DFT results

r2SCAN run on wurtzite GaN (space group P63mc), Al on Ga's site next to interstitial H, net spin 1 μB at charge 0 and 0 μB at charge -1 (remark: one charge is never the lowest (negative U); the pair isn't bound at some charges; such barriers missed their lab check, and real ones can be far lower) finished: classical electron capture barrier at charge 0 from the configuration coordinate diagram = 0.00 eV, Marcus electron-capture barrier, q = 0 = 0.00 eV, classical hole capture barrier at charge -1 from the configuration coordinate diagram = 0.18 eV, ΔEb for h⁺ capture (Marcus), initial charge state -1 = 0.06 eV
r2SCAN run on Si, indium-carbon pair (In_Si–C_i), net spin 1 μB at charge 0 and 0 μB at charge -1 (remark: from an extrapolated curve; such barriers missed their lab check, and real ones can be far lower) finished: classical hole capture barrier at charge -1 from the configuration coordinate diagram = 0.64 eV
DD-r²SCAN run on monoclinic ZrO2, iron on the zirconium site (Fe_Zr), net spin 5 μB at charge -1 and 4 μB at charge -2 (remark: from an extrapolated curve; such barriers missed their lab check, and real ones can be far lower) finished: classical electron capture barrier at charge -1 from the configuration coordinate diagram = 0.31 eV
HISS run on bixbyite In2O3 (space group Ia-3), Mn on In's site, on the In site with 6 O neighbours at a mean 2.19 Å, net spin 3 μB at charge +1 and 4 μB at charge 0, in a metastable form at charge +1 (remark: the host also self-traps holes; such barriers missed their lab check, and real ones can be far lower) finished: classical hole capture barrier at charge 0 from the configuration coordinate diagram = 0.03 eV, ΔEb for h⁺ capture (Marcus), initial charge state 0 = 0.00 eV
HISS run on 4H-SiC (space group P63mc), Mg on Si's site next to interstitial F, on the quasi-cubic site of Si, net spin 1 μB at charge 0 and 0 μB at charge -1 (remark: from an extrapolated curve; such barriers missed their lab check, and real ones can be far lower) finished: classical hole capture barrier at charge -1 from the configuration coordinate diagram = 0.43 eV
DD-r²SCAN run on alpha-Al2O3 (space group R-3c), technetium on the aluminum site (Tc_Al), net spin 1 μB at charge -1 and 0 μB at charge -2 (remark: a lower electronic state was found; such barriers missed their lab check, and real ones can be far lower) finished: classical electron capture barrier at charge -1 from the configuration coordinate diagram = 0.17 eV, Marcus electron-capture barrier, q = -1 = 0.13 eV
HISS run on low quartz (SiO2), aluminum-vacancy pair (Al_Si–V_O), net spin 1 μB at charge 0 and 0 μB at charge -1 (remark: one charge is never the lowest (negative U); such barriers missed their lab check, and real ones can be far lower) finished: classical electron capture barrier at charge 0 from the configuration coordinate diagram = 0.62 eV, Marcus electron-capture barrier, q = 0 = 0.76 eV, ΔEb for h⁺ capture (Marcus), initial charge state -1 = 0.60 eV
HSE06 run on beta-Si3N4, oxygen-vacancy pair (O_N–V_N), on the N site with 3 Si neighbours at a mean 1.73 Å and the N site with 3 Si neighbours at a mean 1.74 Å, net spin 0 μB at charge +2 and 1 μB at charge +1, in a metastable form at charge +1 (remark: one charge is never the lowest (negative U); the pair isn't bound at some charges; from an extrapolated curve; such barriers missed their lab check, and real ones can be far lower) finished: classical electron capture barrier at charge +2 from the configuration coordinate diagram = 1.11 eV
r2SCAN run on wurtzite AlN (space group P63mc), W on Al's site, net spin 3 μB at charge 0 and 4 μB at charge -1 (remark: the spin is unsure; such barriers missed their lab check, and real ones can be far lower) finished: classical electron capture barrier at charge 0 from the configuration coordinate diagram = 0.02 eV, Marcus electron-capture barrier, q = 0 = 0.00 eV
DD-r²SCAN run on beta-Ga2O3 (space group C2/m), Fe on Ga's site next to interstitial H, on the Ga site with 6 O neighbours at a mean 2.00 Å, net spin 5 μB at charge +1 and 4 μB at charge 0, in a metastable form at charge +1 (remark: the host also self-traps holes; such barriers missed their lab check, and real ones can be far lower) finished: classical hole capture barrier at charge 0 from the configuration coordinate diagram = 2.14 eV, ΔEb for h⁺ capture (Marcus), initial charge state 0 = 1.84 eV
DD-r²SCAN run on monoclinic HfO2 (space group P21/c), Ba on Hf's site next to Ta on Hf's site, net spin 1 μB at charge -2 and 2 μB at charge -3 (remark: the spin is unsure; the pair isn't bound at some charges; such barriers missed their lab check, and real ones can be far lower) finished: classical electron capture barrier at charge -2 from the configuration coordinate diagram = 0.03 eV, Marcus electron-capture barrier, q = -2 = 0.03 eV
HSE06 run on alpha-quartz GeO2 (space group P3121), vacancy of Ge, net spin 0 μB at charge 0 and 1 μB at charge -1, in a metastable form at charge 0 (remark: a lower electronic state was found; it has rearranged away from the named sites; one charge is never the lowest (negative U); one vibration describes it poorly; such barriers missed their lab check, and real ones can be far lower) finished: classical hole capture barrier at charge -1 from the configuration coordinate diagram = 0.08 eV
HISS run on GaAs, carbon at an interstitial site (C_i), net spin 2 μB at charge 0 and 1 μB at charge -1 (remark: the spin is unsure; one vibration describes it poorly; such barriers missed their lab check, and real ones can be far lower) finished: classical electron capture barrier at charge 0 from the configuration coordinate diagram = 0.00 eV, Marcus electron-capture barrier, q = 0 = 0.00 eV
HISS run on rutile TiO2, mercury on the titanium site (Hg_Ti), net spin 1 μB at charge +1 and 0 μB at charge 0 (remark: one charge is never the lowest (negative U); depends on the cell's size; the host also self-traps holes; such barriers missed their lab check, and real ones can be far lower) finished: classical hole capture barrier at charge 0 from the configuration coordinate diagram = 0.03 eV, ΔEb for h⁺ capture (Marcus), initial charge state 0 = 0.02 eV